DFT results

HgZnBr4, isolated sheet, same cell size and shape as HgZnCl4 / DFT-PBE / mean NN distance 2.659 angstrom / separation of the outermost nuclei along the surface normal 3.339 angstrom / avg. 1NN shell distance (Br site) 2.675 angstrom
In2AlP2As (space group Imm2), same cell size and shape as In2GaP2As / DFT (LDA) / mean NN distance 2.421 angstrom / ⟨dNN⟩ (Al site, 4-fold coordination) 2.398 angstrom
NbMoTe4, isolated sheet, biaxially strained in plane by +4% / DFT-PBEsol / mean NN distance 2.740 angstrom / separation of the outermost nuclei along the surface normal 3.657 angstrom / smallest first-neighbour distance of niobium 2.777 angstrom / distance from Nb to its farthest first-shell neighbor 2.807 angstrom
HfVRe (space group Imma), shear strain of +1.5% between the [001] and [100] directions / DFT-PBEsol / mean NN distance 2.714 angstrom / smallest first-neighbour distance of vanadium 2.566 angstrom / distance from V to its farthest first-shell neighbor 2.593 angstrom